First-principles data

formula  symmetry  functional  gravimetric heat capacity (T = 300 K) [J g⁻¹ K⁻¹]
Zr₃GeO₈  I-42m  r2SCAN meta-GGA  0.470